Formula  System  Functional  Remark  Result
Mo(321) with adsorbed SiBr$_3$  -  rev-vdW-DF2  some starts fell apart, so it may be short-lived  shortest Br-Mo distance (adsorbate Br, surface Mo) 2.68 Å; longest bromine-silicon bond length in the adsorbate 2.57 Å
SiBrCl3 adsorbed on Si-terminated Mo3Si(110)  -  rev-vdW-DF2  an adsorbed state has a lower form, perhaps behind a barrier  shortest Br-Mo distance (adsorbate Br, surface Mo) 2.97 Å; adsorbate Cl–Si bond length 2.04 Å; adsorbate Si–Br bond length 2.25 Å
HBr adsorbed on bare β-Mo2N(001)  coverage 0.69 per nm², intact  RPBE  the surface is metastable, as it has a lower form; at best metastable, as a reacted form is lower in r2SCAN+rVV10  shortest adsorbate–surface Br–Mo distance 2.93 Å
SiBr4 adsorbed on Mo/Si-terminated tetragonal MoSi2(110)  -  rev-vdW-DF2  -  shortest Br-Mo distance (adsorbate Br, surface Mo) 2.66 Å; shortest Si(adsorbate)–Si(surface) bond length 2.53 Å; longest bromine-silicon bond length in the adsorbate 2.55 Å